DFT-PBEsol gives Na2BaSiO4 [I-42m, tetragonal] a piezoelectric coefficient e33 along the direction of its maximum of 0.24 C/m2, a highest longitudinal piezoelectric charge constant of 7.4 pC/N, a piezoelectric voltage coefficient g33 along the direction of its maximum of 57.6 mV m/N, a maximum shear piezoelectric coefficient of 43.7 pC/N, a hydrostatic piezoelectric charge coefficient of 0.0 pC/N and a highest piezoelectric coupling k² for thickness-longitudinal vibration of 0.4 %.

DFT (r2SCAN) predicts that Na7(HPO4)2(PO4) [Pc, monoclinic] has a piezoelectric coefficient e33 along the direction of its maximum of 0.93 C/m2, a highest longitudinal piezoelectric charge constant of 15.8 pC/N, a piezoelectric voltage coefficient g33 along the direction of its maximum of 215.9 mV m/N, a maximum shear piezoelectric coefficient of 27.6 pC/N, a hydrostatic piezoelectric charge coefficient of 5.6 pC/N and a highest piezoelectric coupling k² for thickness-longitudinal vibration of 14.4 %.

DFT (r2SCAN) predicts that Na2Sr2Ti4VSi2O16(PO4) [C2, monoclinic] has a piezoelectric coefficient e33 along the direction of its maximum of 7.79 C/m2, a highest longitudinal piezoelectric charge constant of 53.0 pC/N, a piezoelectric voltage coefficient g33 along the direction of its maximum of 47.2 mV m/N, a maximum shear piezoelectric coefficient of 69.2 pC/N, a hydrostatic piezoelectric charge coefficient of 32.6 pC/N and a highest piezoelectric coupling k² for thickness-longitudinal vibration of 26.0 %.

DFT-PBEsol gives Cd(IO3)2 [P1] a piezoelectric coefficient e33 along the direction of its maximum of 1.41 C/m2, a highest longitudinal piezoelectric charge constant of 65.9 pC/N, a piezoelectric voltage coefficient g33 along the direction of its maximum of 514.4 mV m/N, a maximum shear piezoelectric coefficient of 53.9 pC/N, a hydrostatic piezoelectric charge coefficient of 55.6 pC/N and a highest piezoelectric coupling k² for thickness-longitudinal vibration of 45.8 %.

DFT-PBE gives calcium magnesium iron hydride (CaMgFeH6) [F-43m, cubic] a piezoelectric coefficient e33 along the direction of its maximum of 1.25 C/m2, a highest longitudinal piezoelectric charge constant of 16.5 pC/N, a piezoelectric voltage coefficient g33 along the direction of its maximum of 90.8 mV m/N, a maximum shear piezoelectric coefficient of 28.6 pC/N, a hydrostatic piezoelectric charge coefficient of 0.0 pC/N and a highest piezoelectric coupling k² for thickness-longitudinal vibration of 8.1 %.

DFT (r2SCAN) predicts that holmium copper chloride (HoCu3Cl6) [R3, rhombohedral] has a piezoelectric coefficient e33 along the direction of its maximum of 0.21 C/m2, a maximum e31,f of 0.34 C/m2, a maximum piezoelectric energy-harvesting FOM (e31,f)²/(ε_0ε_r) of 1.8 GPa, a hydrostatic piezoelectric charge coefficient of 11.4 pC/N and a minimum principal piezoelectric strain coefficient for a field along the polar axis of 0.4 pC/N.

DFT-PBEsol gives rubidium calcium iridium hydride (RbCaIrH6) [F-43m, cubic] a piezoelectric coefficient e33 along the direction of its maximum of 1.35 C/m2, a hydrostatic piezoelectric charge coefficient of 0.0 pC/N, a highest piezoelectric coupling k² for thickness-longitudinal vibration of 25.8 %, a max. thickness-shear k² of 70.7 %, a maximum e31,f of 2.22 C/m2 and a maximum piezoelectric energy-harvesting FOM (e31,f)²/(ε_0ε_r) of 26.6 GPa.

DFT (r2SCAN) predicts that NaAlS2 [I-42d] has a piezoelectric coefficient e33 along the direction of its maximum of 0.56 C/m2, a hydrostatic piezoelectric charge coefficient of 0.0 pC/N, a highest piezoelectric coupling k² for thickness-longitudinal vibration of 6.8 %, a max. thickness-shear k² of 30.6 %, a maximum e31,f of 1.22 C/m2 and a maximum piezoelectric energy-harvesting FOM (e31,f)²/(ε_0ε_r) of 18.4 GPa.

DFT-PBEsol predicts that CsPbClF2 [Amm2, orthorhombic] has a piezoelectric coefficient e33 along the direction of its maximum of 0.51 C/m2, a hydrostatic piezoelectric charge coefficient of 3.7 pC/N, a highest piezoelectric coupling k² for thickness-longitudinal vibration of 4.0 %, a minimum principal piezoelectric strain coefficient for a field along the polar axis of -1.9 pC/N and a maximum e31,f of 0.98 C/m2.

DFT-PBEsol predicts that CsPbF3 [Cm] has a piezoelectric coefficient e33 along the direction of its maximum of 1.12 C/m2.

DFT (r2SCAN) predicts that Ca7Mg5Te4O24 [R3, rhombohedral] has a piezoelectric coefficient e33 along the direction of its maximum of 2.63 C/m2, a highest longitudinal piezoelectric charge constant of 14.3 pC/N, a piezoelectric voltage coefficient g33 along the direction of its maximum of 27.6 mV m/N, a maximum shear piezoelectric coefficient of 13.4 pC/N, a hydrostatic piezoelectric charge coefficient of 9.0 pC/N and a highest piezoelectric coupling k² for thickness-longitudinal vibration of 6.4 %.

DFT (r2SCAN) gives barium titanium oxide (BaTi2O5) [C2, monoclinic] a piezoelectric coefficient e33 along the direction of its maximum of 1.65 C/m2, a highest longitudinal piezoelectric charge constant of 9.9 pC/N, a piezoelectric voltage coefficient g33 along the direction of its maximum of 37.7 mV m/N, a maximum shear piezoelectric coefficient of 10.4 pC/N, a hydrostatic piezoelectric charge coefficient of 3.9 pC/N and a highest piezoelectric coupling k² for thickness-longitudinal vibration of 4.6 %.